Simulation summary

amorphous In-Zn oxide (In:Zn = 1:2), Zn atom (bonded to 5 O; to 4 O without the defect; 3.45 Å from the defect) at an O vacancy holding one H (charge -1; as H on metal; the missing O was bonded to 2 In and 2 Zn; nearest metals In at 1.9 Å, Zn at 2.1 Å, Zn at 2.1 Å, In at 2.2 Å and Zn at 3.5 Å); r2SCAN meta-GGA (remark: such values missed their lab check; a learned potential made the glass; it may ionize in a larger cell; metals trap two of the electrons, and in HSE06 such forms are almost never as stable as charge +1); QCC C_Q for Zn-67: -17.7 MHz; electric-field-gradient (EFG) asymmetry η: 0.55
SnO₂ (amorphous), reaction Sn-O + H2O → Sn-OH + H-O of one molecule with one Sn-O bond, one representative bond, d(Sn–O) = 2.04 Å, forming ∠Sn–O–Sn = 109° and 133°, attacked Sn bound to 7 O, leaving O to 3 Sn; r2SCAN+rVV10 (remark: barely checked against measurements; a learned potential made the glass; probably about 0.2 eV too low, to judge by coupled cluster on molecules; the search is unsure in glasses with a metal); TS energy (relative to the isolated molecule and bare glass): 2.27 eV
gaseous AlH2(NiPr2), name: (diisopropylamido)dihydridoaluminium; G0W0@ωB97X-D3(BJ)//ωB97X-D3(BJ) (remark: not checked against measurements); electron binding energy of occupied level 8, numbered downward from the highest with degenerate levels taken together: 14.0 eV; electron binding energy of occupied level 9, numbered downward from the highest with degenerate levels taken together: 14.2 eV; electron binding energy of occupied level 10, numbered downward from the highest with degenerate levels taken together: 14.6 eV; electron binding energy of occupied level 11, numbered downward from the highest with degenerate levels taken together: 14.9 eV; electron binding energy of occupied level 12, numbered downward from the highest with degenerate levels taken together: 15.7 eV; electron binding energy of occupied level 13, numbered downward from the highest with degenerate levels taken together: 16.6 eV
the reaction Al(CH3CH(CH2)CH3)2(dmap)* → Al(CH3CH(CH2)CH3)(dmap)* + CH3CH(CH2)CH3* on Al-terminated Ni2Al3(10-11), dmap: 1-dimethylamino-2-propoxide; harmonic transition-state theory on RPBE//rev-vdW-DF2; log10 of the forward rate coefficient in s⁻¹ at 200 °C: 6.9; log10 of the forward rate coefficient in s⁻¹ at 300 °C: 7.9; log10 of the forward rate coefficient in s⁻¹ at 400 °C: 8.6; log10 k_b (s⁻¹ per site, unit coverages) at 300 °C: -1.5; log10 of the reactive sticking coefficient at 300 °C: -11.2
gaseous CH2=CMeCOOMe, name: methyl methacrylate; G0W0@ωB97X-D3(BJ)//ωB97X-D3(BJ) (remark: not checked against measurements); electron binding energy of occupied level 15, numbered downward from the highest with degenerate levels taken together: 20.3 eV; electron binding energy of occupied level 16, numbered downward from the highest with degenerate levels taken together: 22.5 eV; electron binding energy of occupied level 17, numbered downward from the highest with degenerate levels taken together: 23.7 eV; electron binding energy of occupied level 18, numbered downward from the highest with degenerate levels taken together: 25.7 eV; electron binding energy of occupied level 19, numbered downward from the highest with degenerate levels taken together: 31.3 eV; electron binding energy of occupied level 20, numbered downward from the highest with degenerate levels taken together: 33.8 eV
WCl₅ precursor or reactant on a fluorinated monoclinic ZrO₂(1̄11) surface with 18.0 fluorine atoms per nm², coverage 0.75 × 10¹⁴ cm⁻², molecular state; r2SCAN+rVV10 (remark: not checked against measurements; the surface is metastable, as it has a lower form; a bond of the surface opens); binding energy to the surface (negative if bound): -1.03 eV
reaction in which ClO⁻ in water oxidizes the silicon–silicon bond of the Si model cluster SiH(SiH₃)(OH)-SiH₃, oxidation by a one-step mechanism, 1 mol dm⁻³ etchant, 3 explicit water molecules added; PBE0-D3(BJ)/SMD//B3LYP-D4 (remark: this method missed its lab check; the change with temperature is unreliable; only the oxidant's O transfer was searched, and its Cl transfer may be much faster); log10 of the per-bond transition state theory rate in s⁻¹ at 80 °C in 1 M etchant: 5.0
MgZn3Se4 in P-43m, Hf on Zn's site, an ordered alloy; r2SCAN with HSE06 band edges (remark: spin-orbit coupling matters here, and is left out; less sure for a partly filled d or f shell; the host's gap may be too narrow); (2+/+) defect level above the top of the valence band: 1.86 eV; (2+/+) defect level below the bottom of the conduction band: 0.78 eV; (+/0) defect level above the top of the valence band: 2.55 eV; (+/0) defect level below the bottom of the conduction band: 0.09 eV